We ran r2SCAN meta-GGA on MnPt₄Fe₂Co₃ [P2/m, No. 10] and found that its electronic DOS in a window of about ±0.4 eV centered on the Fermi energy is 0.768 states/eV per atom, its spin polarization near E_F is -56.11 % and its maximum site-projected spin moment is 3.651 μB.
We ran r2SCAN meta-GGA on the AcHO₂ (010) surface [P2₁/m, No. 11] (12.2 Å film) and found that its valence band maximum below the vacuum level is 4.01 eV.
We ran r2SCAN+D3(BJ) on a bismuth-on-tellurium substitution (site 1 of 3) in magnesium telluride (MgTe) [R3m, No. 160] (1 in 21) (remark: doubtful: it includes the strain energy of another functional's geometry) and found that its energy of substitution is 2.91 eV.
We ran PET-MAD-S 1.6 (machine-learned potential) on AlB₂P₂As [C2, No. 5] and found that its bulk modulus B is 117 GPa.
We ran DFT (PBEsol) on neutral silver in an interstitial position in 6H-perovskite Ba₃LaRu₂O₉ (30-atom cell) and found that its electronic DOS in a window of about ±0.4 eV centered on the Fermi energy is 0.377 states/eV per atom, its spin polarization near E_F is -47.76 %, its total magnetization of the cell is 4.995 μB and its maximum site-projected spin moment is 0.799 μB.
We ran DFT (PBEsol) on the NiB₄ (112̄0) surface [R3̄m, No. 166] (7.2 Å film) and found that its theoretical E_g is 0.00 eV.
When a niobium-on-indium substitution in rock-salt indium(II) selenide (1 in 16) is calculated with DFT (PBEsol), the electronic DOS in a window of about ±0.4 eV centered on the Fermi energy is 0.411 states/eV per atom.
When the Al₃B₂As₅ (100) surface [Imm2, No. 44] (3.7 Å film) is calculated with DFT (PBEsol), the valence band maximum below the vacuum level is 5.45 eV.
When the Ga₂Si₂O₇ (110) surface [C2/m, No. 12] (9.7 Å film) is calculated with HSE06 hybrid DFT, the theoretical smallest direct gap is 5.143 eV.
We ran r2SCAN meta-GGA on the (11-20) surface of HfTi2MoN4 [P-3m1] (7.3 Å film) and found that its average nearest-neighbour interatomic distance is 2.062 Å, its slab thickness d between the centres of the outermost atoms is 6.506 Å and its shortest interatomic distance is 1.995 Å.
When Ni₂MoGe₃ [Pmc2₁, No. 26] is calculated with DFT (PBEsol), the electronic DOS in a window of about ±0.4 eV centered on the Fermi energy is 0.314 states/eV per atom, the G_Hill is 92.06 GPa, the modulus of elasticity (Hill average) is 234.6 GPa, the Poisson's ratio ν_H in the Hill approximation is 0.274, the polycrystalline P-wave velocity is 5.853 km/s and the transverse wave speed c_T in a polycrystalline solid is 3.265 km/s.
We ran HSE06 hybrid DFT on P substituting for S (next to 1 Mn and 2 Ni) in a sheet of MnNiS4 (1 in 24) (remark: doubtful: it includes the strain energy of another functional's geometry) and found that its energy of substitution is 0.96 eV.
When V substituting for Ru in RuB2 [Pmmn] (1 in 8) is calculated with BLYP, the electronic DOS in a window of about ±0.4 eV centered on the Fermi energy is 0.211 states/eV per atom.
When the (10-10) surface of Hf3Rh2NiGa3 [P-62m] (18.4 Å film) is calculated with HSE06 hybrid DFT (remark: doubtful: it includes the strain energy of another functional's geometry), the surface energy per unit area is 2.24 J/m².
We ran PET-OMAD-S (machine-learned potential) on the Mg₄Cu₂Zn (0001) surface [R3̄m, No. 166] (14.1 Å film) and found that its surface energy per unit area is 0.82 J/m².
When Ge substituting for Mo in 2H-MoTe2 [P63/mmc] (1 in 8) is calculated with DFT-LDA (remark: doubtful: the moment doesn't fit the electron count, so bands are partly filled on this k-mesh), the total magnetization of the cell is 1 μB and the maximum site-projected spin moment is 0.260 μB.
When a (110) slab of lithium aluminum ditelluride (LiAlTe₂) [I4̄2d, No. 122] (15.7 Å film) is calculated with r2SCAN meta-GGA, the surface energy per unit area is 0.39 J/m².
When TaNbMoP₃ [Amm2, No. 38] is calculated with DFT (PBEsol), the bulk modulus B is 217 GPa.
When Hf2MoPd [Fm-3m] is calculated with PBEsol+DMFT, the maximum dynamically screened moment of a d shell in the paramagnetic state is 0.022 μB, the largest instantaneous d-electron local moment is 1.682 μB and the m*/m_band is 1.047.
When the (110) surface of Ta3Nb4 [I4/mmm] (11.6 Å film) is calculated with HSE06 hybrid DFT (remark: doubtful), the electronic DOS in a window of about ±0.2 eV centered on the Fermi energy is 1.133 states/eV per atom.
When a tin-on-bismuth substitution in a sheet of GeBiSbTe₄ (1 in 4) is calculated with r2SCAN meta-GGA (remark: doubtful: the k-mesh, or the interpolation on it, may be too coarse), the work function is 4.98 eV.
We ran r2SCAN meta-GGA on ordered Ba₁.₅Sr₁.₂₅Ca₀.₂₅Mg [C2/m, No. 12] and found that its mean interatomic distance between strontium and its 4 nearest neighbouring atoms is 3.783 Å and its mean interatomic distance between calcium and its 4 nearest neighbouring atoms is 4.248 Å.
When GaAl₆P₃As₄ [P1̄, No. 2] is calculated with r2SCAN meta-GGA, the electronic DOS in a window of about ±0.4 eV centered on the Fermi energy is 0.330 states/eV per atom.
When ordered Cu₂Zn₀.₅Cd₀.₅GeSe₄ [Amm2, No. 38] is calculated with PET-OMat-S (machine-learned potential), the transverse wave speed c_T in a polycrystalline solid is 2.125 km/s and the elastic Debye temperature θ_D is 248.1 K.